| compound | symmetry | theory | field gradient Vzz (Ni) [×10²¹ V/m²] | field gradient's asymmetry (Ni) | quadrupole coupling size (Ni) [MHz] | highest NQR line (Ni) [MHz] |
|---|---|---|---|---|---|---|
| Ga3Ni2Ca3 | Cmcm, orthorhombic | DFT-r2SCAN | -0.64 | 0.43 | 2.51 | 1.30 |